Simulation summary

- bare Si(100), with buckled dimers (p(2×2)), surface Si atom (bonded to 3 Si, and to N of the adsorbate; 0.4 Å below the adsorbate-free surface's top heavy atom; one of 2 alike) beside intact adsorbed HfCp(NMe2)3, coverage 0.85 per nm²: PBEsol ΔSCF on r2SCAN+rVV10 geometries (remark: its lab check passed, but had no case like this; partly dissociated, with a bond stretched by over 18%) Si 2p3/2 core-level binding energy (CLBE, from the surface's pre-adsorption vacuum level, aligned to one measured peak) 104.80 eV, Si 2p3/2 chemical shift referenced to the substrate's own Si 2p3/2 line 0.46 eV
- am-InGaZnO4, Zn atom (bonded to 5 O at 1.94 to 2.33 Å), non-defective cell, melt-quench realization 1: r2SCAN (remark: such values missed their lab check; a learned potential made the glass) ⁶⁷Zn quadrupole coupling constant (C_Q) -18.0 MHz, asymmetry ηQ of the quadrupole coupling tensor 0.34
- initially bare Rh(100), after adsorbing 3.5 O per nm², reaction 1/2 O2(g) → O(surface), 1.15 nm² cell: RPBE//r2SCAN+rVV10 (remark: r2SCAN+rVV10 missed its lab check) mean reaction energy between zero coverage and this coverage -1.70 eV, coverage-averaged reaction energy, 0.9 nm⁻² → this coverage -1.70 eV
- gaseous [InBr3]2, name: indium tribromide dimer: ωB97X-D3(BJ) r(In-In) 3.605 Å, closest In-Br distance 2.421 Å
- cobalt aluminide in Pm-3m, no. 221, free-standing (110) nanofilm (thickness 0.8 nm), 4-atomic-layer slab, ordered Cl adsorption on the top side at a coverage of 8.9 × 10¹⁴ atoms/cm², conduction along [1-10] at 300 K: RPBE on rescaled PBEsol geometries (remark: not checked against measurements; the adsorbed atoms are so close that they probably repel and overlap) ballistic Landauer conductance per unit width at μ − EF = -0.2 eV 5.30 G₀/nm, ballistic Landauer conductance per unit width at μ − EF = -0.1 eV 4.28 G₀/nm, ballistic Landauer conductance per unit width at μ − EF = +0.1 eV 3.23 G₀/nm, ballistic Landauer conductance per unit width at μ − EF = +0.2 eV 2.93 G₀/nm
- α-quartz SiO2(0001) with 9.7 F per nm², etch step (*O)2SiF2 + FNO(g) → (*O)SiF3 + *ONO (FNO breaking the Si-O back bond), 1.44 nm² cell: RPBE//r2SCAN+rVV10 (remark: r2SCAN+rVV10 missed its lab check on barriers; a lower path may exist) activation energy Ea with respect to the adsorbed reactant state 1.13 eV, transition-state energy relative to the separated reactants 1.28 eV, ΔE‡_rev 0.35 eV, overall energy barrier (largest rise from any state to a later one) 1.34 eV
- free-standing ZrO2 slab (parent phase: polar orthorhombic Pca21, orientation: (100), cation layers: 6), polar axis c, 1×2 cell, bare, doped with 1 Ge for Zr per 51 Å² cell, dopants in the outermost cation layer: one-shot HSE06 on r2SCAN+rVV10 orbitals and geometries (remark: not checked against measurements) solution energy (rutile GeO2 consumed, monoclinic ZrO2 formed) -0.442 eV per Ge
- wurtzite AlN in P63mc, Si on N's site, charge +1, spin 1, about Cs symmetry, nucleus: Si with 4 Al at 2.26 to 2.41 Å, part of the defect and with the most spin: DD-PBE0 on HSE06 geometries site spin magnetisation (Voronoi-cell integration) 0.956 electrons
- hydroxylated ZrO2(-111) in the monoclinic phase, with 4.5 bridging OH/nm², reaction Ru(chd)(CO)3 → Ru(chd)(CO)2* + CO (Ru(chd)(CO)3 = tricarbonyl(1,3-cyclohexadiene)ruthenium), simulation cell cross-section 1.33 nm²: r2SCAN+rVV10 QTAIM charge of the reacting O atom at the transition state -1.25 e, QTAIM charge of the reacting Ru atom at the transition state 0.87 e, QTAIM charge of the reacting C atom at the transition state 0.98 e
- the reaction CF2O* → CF2* + O* on Cu(111): rev-vdW-DF2 (remark: not checked against measurements) energy change of the surface reaction, each species adsorbed on its own 1.28 eV
- cleavage of a bond to H in BH2N(C(CH3)(NCH3))(CH3)* forming BHN(C(CH3)(NCH3))(CH3)* and H* on ruthenium (0001): harmonic transition-state theory on r2SCAN+rVV10//rev-vdW-DF2 (remark: the same calculation in rev-vdW-DF2 missed its lab check on barriers) log10(k1/s⁻¹), forward step, T = 200 °C 12.4, log10(k1/s⁻¹), forward step, T = 300 °C 12.6, log10(k1/s⁻¹), forward step, T = 400 °C 12.8, lg(k_rev/s⁻¹) at 300 °C, site-normalised, unit coverages 11.1, common logarithm of the reaction probability per molecule striking the surface from the gas at 300 °C 0.0
- the aqueous equilibrium [Te(OH)3(H2O)2]⁺ ⇌ [TeO(OH)2(H2O)] + H2O + H⁺: LC-ωPBE-D3(BJ)/SMD//B3LYP-D4 with no outer waters and a literature proton hydration energy (remark: the same calculation in ωB97M-V/SMD missed its lab check; the method's mean absolute error on like measurements is 4.1 log units) pK_a at 25 °C 1.9
- boron substituting for a threefold-coordinated silicon atom bonded to three nitrogen atoms close to the interface of SiO2 on Si3N4, depth in a-Si3N4 = 6.8 Å, relative to interface 1: HSE06 (remark: one site in one model) total spin moment in charge state -2 0.00 μB, nearest-neighbor distance of the B atom, to N, charge state -2 1.462 Å, partial charge of the boron atom from intrinsic atomic orbitals, charge state -2 0.43 e
- α-ThSi2-type LaSi2 in I41/amd: r2SCAN + SOC (remark: not checked against measurements) ballistic conductance per unit area across the (001) plane 0.495 ×10¹⁵ S/m², ballistic conductance per unit area across the (100) plane 0.530 ×10¹⁵ S/m², ballistic conductance per unit area across the (110) plane 0.537 ×10¹⁵ S/m², ballistic conductance per unit area across the (101) plane 0.520 ×10¹⁵ S/m², ballistic conductance per unit area across the (111) plane 0.536 ×10¹⁵ S/m², direction-averaged specific Sharvin conductance 0.521 ×10¹⁵ S/m²
- HfO2(-111) (monoclinic, clean surface), surface Hf atom (bonded to 6 O, and to F of the adsorbate; 1.2 Å below the adsorbate-free surface's top heavy atom; one of 3 alike) beside reacted MoF6 (split into F5Mo (on Hf and O) and F (on Hf)), coverage 0.76 × 10¹⁴ cm⁻²: r2SCAN ΔSCF on r2SCAN+rVV10 geometries (remark: its lab check passed, but had no case like this; its calibration, in a metal, may not carry over; other products may be lower; less sure for a transition metal in a compound) Hf 4f7/2 core-level binding energy (CLBE, from the surface's pre-adsorption vacuum level, aligned to one measured peak) 21.62 eV
- 4H-silicon carbide, Mg atom occupying a C lattice site, 4H, C(k) site, q = +4, off-center Mg (vacancy-interstitial-like), no phonon-carrier scattering, n_def = 1×10²⁰ cm⁻³, orientational average: PBEsol (partly with r2SCAN force constants) + T-matrix and Boltzmann transport (remark: the same calculation in r2SCAN missed its lab check on dopants that give free carriers; from a small supercell, whose images affect the defect strongly; rough, as an atom is too loosely held to be harmonic) lattice thermal conductivity at 300 K with defect scattering from the mass difference only 386 W/m-K